r2SCAN gives La3Au4Si2 (lanthanum gold silicide) (No. 12) an EFG Vzz (Si) of -1.05 ×10²¹ V/m² and a quadrupole asymmetry parameter for silicon of 0.45.
r2SCAN gives NaYNiH6 (sodium yttrium nickel hydride) (No. 216) an EFG Vzz (Na) of 0.10 ×10²¹ V/m², a quadrupole asymmetry parameter for sodium of 0.00, an absolute value of eQV_zz/h at the sodium nucleus of 0.249 MHz, a position of the highest-frequency peak in the sodium NQR spectrum of 0.125 MHz, an EFG Vzz (Y) of 0.59 ×10²¹ V/m² and a quadrupole asymmetry parameter for yttrium of 0.00.
r²SCAN+rVV10 predicts that Cu2As2Se5 (No. 12) has an EFG Vzz (Cu) of -3.75 ×10²¹ V/m², a quadrupole asymmetry parameter for copper of 0.49, an absolute value of eQV_zz/h at the copper nucleus of 20.0 MHz, a position of the highest-frequency peak in the copper NQR spectrum of 10.4 MHz, an EFG Vzz (As) of -13.9 ×10²¹ V/m² and a quadrupole asymmetry parameter for arsenic of 0.11.
r2SCAN gives MgTi2MnIr2Ga2 (No. 115) an EFG Vzz (Mg) of -0.46 ×10²¹ V/m², a quadrupole asymmetry parameter for magnesium of 0.00, an absolute value of eQV_zz/h at the magnesium nucleus of 2.19 MHz, a position of the highest-frequency peak in the magnesium NQR spectrum of 0.658 MHz, an EFG Vzz (Ti) of 0.73 ×10²¹ V/m² and a quadrupole asymmetry parameter for titanium of 0.56.
r2SCAN gives hexagonal pentaniobium trisilicide an EFG Vzz (Si) of 3.58 ×10²¹ V/m² and a quadrupole asymmetry parameter for silicon of 0.72.
r²SCAN+rVV10 predicts that silicon monoselenide (No. 36) has an EFG Vzz (Si) of -3.24 ×10²¹ V/m², a quadrupole asymmetry parameter for silicon of 0.92, an EFG Vzz (Se) of -37.1 ×10²¹ V/m² and a quadrupole asymmetry parameter for selenium of 0.36.
r2SCAN predicts that Ca3Ga3Si (calcium gallium silicide) (No. 12) has an EFG Vzz (Si) of 1.25 ×10²¹ V/m² and a quadrupole asymmetry parameter for silicon of 0.75.
r2SCAN gives potassium triniobate (No. 63) an EFG Vzz (K) of -1.72 ×10²¹ V/m², a quadrupole asymmetry parameter for potassium of 0.05, an absolute value of eQV_zz/h at the potassium nucleus of 2.50 MHz and a position of the highest-frequency peak in the potassium NQR spectrum of 1.25 MHz.
r2SCAN predicts that Hf4MnCuP2 (hafnium manganese copper phosphide) (No. 6) has an EFG Vzz (Mn) of 4.54 ×10²¹ V/m², a quadrupole asymmetry parameter for manganese of 0.47, an absolute value of eQV_zz/h at the manganese nucleus of 36.2 MHz, a position of the highest-frequency peak in the manganese NQR spectrum of 10.4 MHz, an EFG Vzz (Cu) of 3.74 ×10²¹ V/m² and a quadrupole asymmetry parameter for copper of 0.93.
r²SCAN+U gives K3TlCu2F9 (potassium thallium copper fluoride) (No. 5) an EFG Vzz (Tl) of 5.62 ×10²¹ V/m², a quadrupole asymmetry parameter for thallium of 0.35, an EFG Vzz (Cu) of -21.5 ×10²¹ V/m², a quadrupole asymmetry parameter for copper of 0.68, an absolute value of eQV_zz/h at the copper nucleus of 114 MHz and a position of the highest-frequency peak in the copper NQR spectrum of 61.5 MHz.
r2SCAN gives antiperovskite Co3GaN an EFG Vzz (Co) of 2.71 ×10²¹ V/m², a quadrupole asymmetry parameter for cobalt of 0.00, an absolute value of eQV_zz/h at the cobalt nucleus of 27.5 MHz, a position of the highest-frequency peak in the cobalt NQR spectrum of 5.89 MHz, an EFG Vzz (Ga) of 0.00 ×10²¹ V/m² and an EFG Vzz (N) of 0.00 ×10²¹ V/m².
r²SCAN+rVV10 gives C10H8Cl4N2Re (No. 7) an EFG Vzz (Re) of -4.70 ×10²¹ V/m², a quadrupole asymmetry parameter for rhenium of 0.93, an absolute value of eQV_zz/h at the rhenium nucleus of 220 MHz and a position of the highest-frequency peak in the rhenium NQR spectrum of 59.0 MHz.